I atom elimination from ZrClI upon gas-phase electron capture to leave the ZrCl⁻ anion / r²SCAN-D4//ωB97X-D3(BJ) (remark: not checked against measurements) / thermochemical threshold at 0 K: 2.93 eV
gas-phase dissociative electron attachment e⁻ + GaMe(O2CH) → GaMe + O2CH⁻ / PBE0-D3(BJ)//ωB97X-D3(BJ) (remark: not checked against measurements) / thermochemical threshold at 0 K: -0.25 eV
the gas-phase dissociative ionization e⁻ + GeMe2(OMe)2 → GeMe2(OMe) + OCH3⁺ (rearranged) + 2 e⁻ / ωB97M-V//ωB97X-D3(BJ) (remark: not checked against measurements) / thermochemical threshold at 0 K: 11.17 eV
gas-phase ion-pair formation e⁻ + MoCpCl(CO)2 → MoCp(CO)2⁺ + Cl⁻ + e⁻ / PBE0-D3(BJ)//ωB97X-D3(BJ) (remark: not checked against measurements; a ground state's spin is unsure) / thermochemical threshold at 0 K: 7.30 eV
gas-phase ion-pair formation e⁻ + PhCF3 → C7H5F2⁺ (SMILES F[C](F)c1ccccc1) + F⁻ + e⁻, parent molecule: trifluoromethylbenzene / B2GP-PLYP-D3(BJ)//ωB97X-D3(BJ) (remark: not checked against measurements) / thermochemical threshold at 0 K: 8.49 eV
the gas-phase dissociative ionization e⁻ + MgCl(OiPr) → Mg(OiPr) + Cl⁺ + 2 e⁻ / PBE0-D3(BJ)//ωB97X-D3(BJ) (remark: not checked against measurements) / thermochemical threshold at 0 K: 17.62 eV
the gas-phase dissociative ionization e⁻ + YOF → YO + F⁺ + 2 e⁻ / r²SCAN-D4//ωB97X-D3(BJ) (remark: not checked against measurements) / thermochemical threshold at 0 K: 23.49 eV
the gas-phase dissociative ionization e⁻ + SiOClBr → SiOCl⁺ + Br + 2 e⁻ / ωB97M-V//ωB97X-D3(BJ) (remark: not checked against measurements) / thermochemical threshold at 0 K: 12.82 eV